Calculated properties

| Crystal | Symmetry | System | Method | Remark | Calculated energy band gap [eV] |
|---|---|---|---|---|---|
| CeGa | Pm-3m | - | r2SCAN+SOC | - | 0.00 |
| Hg4CdSe4Te | Imm2, #44 | - | HSEsol | - | 0.00 |
| Al5BNP3As2 | Pm, #6 | (100) biaxial strain, ε = +1% | revTPSS | doubtful: the gap is so narrow that the bands may be crossed or inverted | 0.06 |
| FeSbTe | P2_1/c, #14 | [100] axis strained uniaxially by +0.75% | r2SCAN | - | 0.42 |
| LiNaAl2Se4 | I-42m, #121 | - | PBEsol | - | 1.76 |
| MgPd2Ga | Fm-3m, #225 | - | PBEsol | - | 0.00 |
| Sr4Li3Sn | Pmm2, #25 | - | LDA | - | 0.00 |
| MgHgZnSe3 | Imm2, #44 | in the unit cell of MgHgZnS3 | GLLB-SC | - | 2.00 |